When LaTa2O6 (space group C2/m) is calculated with r2SCAN, the number of electrons in occupied 5d states per La atom is 1.0, the E_F-referenced center of mass of the occupied La 5d partial DOS is -6.17 eV, the number of electrons in occupied 4f states per La atom is 0.2, the E_F-referenced center of mass of the occupied La 4f partial DOS is -4.98 eV, the number of electrons in occupied 5d states per Ta atom is 2.5 and the E_F-referenced center of mass of the occupied Ta 5d partial DOS is -6.53 eV.

When BaCuP (space group P-6m2) is calculated with r2SCAN, the number of electrons in occupied 5p states per Ba atom is 6.0, the centroid of the occupied Ba 5p PDOS (E_VBM = 0) is -14.00 eV, the number of electrons in occupied 3d states per Cu atom is 9.8, the centroid of the occupied Cu 3d PDOS (E_VBM = 0) is -3.32 eV, the number of electrons in occupied 3p states per P atom is 4.7 and the centroid of the occupied P 3p PDOS (E_VBM = 0) is -3.00 eV.

We ran r2SCAN on Lu2GeO5 (space group P21/c) and found that its number of electrons in occupied 4p states per Ge atom is 1.0, its centroid of the occupied Ge 4p PDOS (E_VBM = 0) is -3.90 eV, its number of electrons in occupied 2p states per O atom is 5.0 and its centroid of the occupied O 2p PDOS (E_VBM = 0) is -2.11 eV.

We ran r²SCAN+U+rVV10 on BaMnBr6 (space group C2/c) and found that its number of electrons in occupied 5p states per Ba atom is 6.0, its centroid of the occupied Ba 5p PDOS (E_VBM = 0) is -11.56 eV, its number of electrons in occupied 3d states per Mn atom is 5.2, its centroid of the occupied Mn 3d PDOS (E_VBM = 0) is -4.04 eV, its number of electrons in occupied 4p states per Br atom is 5.4 and its centroid of the occupied Br 4p PDOS (E_VBM = 0) is -1.72 eV.

We ran r2SCAN on Ca3NiPd2Pt6 (space group R-3m) and found that its number of electrons in occupied 3d states per Ni atom is 8.8, its E_F-referenced center of mass of the occupied Ni 3d partial DOS is -1.91 eV, its number of electrons in occupied 4d states per Pd atom is 9.5, its E_F-referenced center of mass of the occupied Pd 4d partial DOS is -2.55 eV, its number of electrons in occupied 5d states per Pt atom is 9.1 and its E_F-referenced center of mass of the occupied Pt 5d partial DOS is -3.28 eV.

We ran r2SCAN on FeAsP (space group Pmn21) and found that its number of electrons in occupied 3p states per P atom is 3.4 and its centroid of the occupied P 3p PDOS (E_VBM = 0) is -3.65 eV.

When La2Au3Ge (space group Fmmm) is calculated with r2SCAN, the number of electrons in occupied 5d states per La atom is 2.1, the E_F-referenced center of mass of the occupied La 5d partial DOS is -2.70 eV, the number of electrons in occupied 4f states per La atom is 0.2, the E_F-referenced center of mass of the occupied La 4f partial DOS is -2.02 eV, the number of electrons in occupied 5d states per Au atom is 9.6 and the E_F-referenced center of mass of the occupied Au 5d partial DOS is -4.81 eV.

We ran r2SCAN on MoCr2MnB4 (space group Pmm2) and found that its number of electrons in occupied 4d states per Mo atom is 5.2, its E_F-referenced center of mass of the occupied Mo 4d partial DOS is -3.63 eV, its number of electrons in occupied 3d states per Cr atom is 5.1, its E_F-referenced center of mass of the occupied Cr 3d partial DOS is -2.77 eV, its number of electrons in occupied 3d states per Mn atom is 5.7 and its E_F-referenced center of mass of the occupied Mn 3d partial DOS is -2.79 eV.